According to LDA, W2CSi in Imm2 has a mean atomic volume of 12.3 A^3/atom.

At the PET-MAD-S 1.6 (machine-learned potential) level, Hf6W3Pd2Au in Cmmm shows a mean atomic volume of 18.3 A^3/atom.